Within MACE-MPA-0 (machine-learned potential), the (11-20) facet of SnSi3C2Ge2 [P3m1, no. 156] (slab thickness = 5.4 Å) is found to have a surface energy of 0.7 J/m².
Within TM, the (110) surface of NbMnRuIr [F-43m] (4.4 Å film) (remark: doubtful: it includes the strain energy of another functional's geometry) is found to have a surface energy of 2.7 J/m².